Computed values

* Ca3MgNb2O9 [P21/c]: r²SCAN conduction-band density-of-states effective mass 1.4 m₀, effective density of states in the conduction band at room temperature 4.2e+19 cm⁻³, energy separation to the next conduction band 0.03 eV, effective mass (holes) 18 m₀, m<sub>h</sub>* (DOS) 20 m₀, effective valence band density of states (300 K) 2.3e+21 cm⁻³
* FeAl2SnO6 [P1]: r2SCAN+U conduction-band density-of-states effective mass 0.39 m₀, effective density of states in the conduction band at room temperature 6.1e+18 cm⁻³, gap to the next-higher conduction band in the same spin channel 1.42 eV, effective mass (holes) 41 m₀, m<sub>h</sub>* (DOS) 23 m₀, effective valence band density of states (300 K) 2.8e+21 cm⁻³
* monoclinic BiNaK$_{2}$Br$_{6}$ [P2$_{1}$/c]: r2SCAN+rVV10 conduction-band density-of-states effective mass 1.1 m₀, effective density of states in the conduction band at room temperature 3.1e+19 cm⁻³, energy separation to the next conduction band 0.03 eV, effective mass (holes) 12 m₀, m<sub>h</sub>* (DOS) 13 m₀, effective valence band density of states (300 K) 1.2e+21 cm⁻³
* C<sub>10</sub>H<sub>8</sub>I<sub>2</sub>N<sub>2</sub>Zn [C2/c, No. 15]: r2SCAN+rVV10 conduction-band density-of-states effective mass 5.3 m₀, effective density of states in the conduction band at room temperature 3.1e+20 cm⁻³, energy separation to the next conduction band 0.00 eV, effective mass (holes) 9.7 m₀, m<sub>h</sub>* (DOS) 6.0 m₀, effective valence band density of states (300 K) 3.7e+20 cm⁻³
* Li6FeBr6Cl2 [I4/mmm]: r2SCAN+U conduction-band density-of-states effective mass 15 m₀, effective density of states in the conduction band at room temperature 1.5e+21 cm⁻³, gap to the next-higher conduction band in the same spin channel 0.20 eV, effective mass (holes) 45 m₀, m<sub>h</sub>* (DOS) 15 m₀, effective valence band density of states (300 K) 1.5e+21 cm⁻³
* Cs<sub>2</sub>PtNpO<sub>6</sub> [I4/mmm, No. 139]: r²SCAN conduction-band density-of-states effective mass 4.8 m₀, effective density of states in the conduction band at room temperature 2.6e+20 cm⁻³, gap to the next-higher conduction band in the same spin channel 0.19 eV, m<sub>h</sub>* (DOS) 28 m₀, effective valence band density of states (300 K) 3.7e+21 cm⁻³, energy separation to the next valence band of the same spin 0.05 eV
* Sr<sub>2</sub>Re<sub>6</sub>S<sub>11</sub> [R-3c, No. 167]: r²SCAN conduction-band density-of-states effective mass 9.7 m₀, effective density of states in the conduction band at room temperature 7.6e+20 cm⁻³, energy separation to the next conduction band 0.00 eV, effective mass (holes) 1.3 m₀, m<sub>h</sub>* (DOS) 2.0 m₀, effective valence band density of states (300 K) 6.8e+19 cm⁻³
* LuTaO<sub>4</sub> (lutetium tantalate) [I4<sub>1</sub>/a, No. 88]: r²SCAN conduction-band density-of-states effective mass 9.5 m₀, effective density of states in the conduction band at room temperature 7.3e+20 cm⁻³, energy separation to the next conduction band 0.00 eV, effective mass (holes) 2.8 m₀, m<sub>h</sub>* (DOS) 4.7 m₀, effective valence band density of states (300 K) 2.5e+20 cm⁻³
* RbNpS<sub>2</sub> [R-3m, No. 166]: r2SCAN+rVV10 conduction-band density-of-states effective mass 0.77 m₀, effective density of states in the conduction band at room temperature 1.7e+19 cm⁻³, gap to the next-higher conduction band in the same spin channel 0.64 eV, energy offset to the CBM of the other spin channel 0.47 eV, effective mass (holes) 1.1 m₀, m<sub>h</sub>* (DOS) 1.5 m₀
* orthorhombic CsGdCdO₃ [Cmcm]: r²SCAN conduction-band density-of-states effective mass 0.49 m₀, effective density of states in the conduction band at room temperature 8.6e+18 cm⁻³, gap to the next-higher conduction band in the same spin channel 1.06 eV, effective mass (holes) 4.4 m₀, m<sub>h</sub>* (DOS) 9.7 m₀, effective valence band density of states (300 K) 7.6e+20 cm⁻³
* LiMn2O2(PO4)2 [P1]: r2SCAN+U conduction-band density-of-states effective mass 7.3 m₀, effective density of states in the conduction band at room temperature 5e+20 cm⁻³, gap to the next-higher conduction band in the same spin channel 0.73 eV, energy offset to the CBM of the other spin channel 1.62 eV, effective mass (holes) 4.4 m₀, m<sub>h</sub>* (DOS) 7.0 m₀
* ZrWMoO<sub>8</sub> (zirconium tungsten molybdate) [P3m1, No. 156]: r2SCAN+rVV10 conduction-band density-of-states effective mass 2.2 m₀, effective density of states in the conduction band at room temperature 8.1e+19 cm⁻³, energy separation to the next conduction band 0.00 eV, effective mass (holes) 4.3 m₀, m<sub>h</sub>* (DOS) 13 m₀, effective valence band density of states (300 K) 1.2e+21 cm⁻³
* BaSrAg<sub>2</sub>As<sub>2</sub> [P-3m1, No. 164]: r2SCAN+rVV10 conduction-band density-of-states effective mass 0.085 m₀, effective density of states in the conduction band at room temperature 6.2e+17 cm⁻³, energy separation to the next conduction band 0.56 eV, effective mass (holes) 0.18 m₀, m<sub>h</sub>* (DOS) 0.35 m₀, effective valence band density of states (300 K) 5.3e+18 cm⁻³
* C<sub>14</sub>H<sub>20</sub>MnN<sub>2</sub>O<sub>10</sub> [P-1, No. 2]: r2SCAN+rVV10 conduction-band density-of-states effective mass 2.9 m₀, effective density of states in the conduction band at room temperature 1.3e+20 cm⁻³, gap to the next-higher conduction band in the same spin channel 0.02 eV, energy offset to the CBM of the other spin channel 0.05 eV, effective mass (holes) 16 m₀, m<sub>h</sub>* (DOS) 7.9 m₀
* Ba<sub>4</sub>Fe<sub>3</sub>S<sub>6</sub>F<sub>4</sub> [Pnma, No. 62]: r²SCAN conduction-band density-of-states effective mass 14 m₀, effective density of states in the conduction band at room temperature 1.3e+21 cm⁻³, gap to the next-higher conduction band in the same spin channel 0.00 eV, effective mass (holes) 4.3 m₀, m<sub>h</sub>* (DOS) 6.1 m₀, effective valence band density of states (300 K) 3.8e+20 cm⁻³
* Cs<sub>2</sub>SrPu<sub>2</sub>O<sub>7</sub> [I4/mmm, No. 139]: r²SCAN conduction-band density-of-states effective mass 6.9 m₀, effective density of states in the conduction band at room temperature 4.6e+20 cm⁻³, gap to the next-higher conduction band in the same spin channel 0.16 eV, effective mass (holes) 6.1 m₀, m<sub>h</sub>* (DOS) 12 m₀, effective valence band density of states (300 K) 1e+21 cm⁻³